Simulation summary

According to r2SCAN+rVV10, a single Co adatom on the Cu(100) surface whose outermost layer is one-quarter In (remark: the adatom is metastable, as it's lower once it enters or rearranges the surface; the added element's arrangement is assumed) has a distance to the nearest Cu atom (at its lowest site) of 2.36 Å, a height above the clean surface's outermost atom (at its lowest site) of 1.15 Å, a Bader charge (at its lowest site) of 0.13 e and a magnitude of its Hirshfeld spin moment (at its lowest site) of 2.07 μB.